crystal, case, functional, lattice parameter a [Å], mean nearest-neighbor separation [Å], vertical distance between the top and bottom atoms [Å]
TiSe2, sheet, PBE+D3(BJ), 3.447, 2.569, 3.250